DFT results

| Crystal | Symmetry | System | Method | Result |
|---|---|---|---|---|
| MgZnO2 | Cmmm | (010) surface, 11.8 Å film | PET-OMAD-S (machine-learned potential) | surface energy per unit area 3.24 J m-2 |
| Zr2SiGe (1 0 0) | Pmn2_1, orthorhombic | 5.7 Å film | PBEsol | surface energy per unit area 1.88 J m-2 |
| scandium aluminum phosphide ScAl2P3 | P-6m2, hexagonal | (11-20) face, 7.3 Å film | PBE | average nearest-neighbor distance ⟨d_NN⟩ 2.431 angstrom; vertical distance between the film's topmost and bottommost nuclei 6.537 angstrom; shortest nearest-neighbor distance 2.383 angstrom |
| yttrium indium aluminum nitride YInAl2N4 | R3m, rhombohedral | (11-20) face, 7.8 Å film | PBEsol | computed minimum vertical band gap 0.823 eV |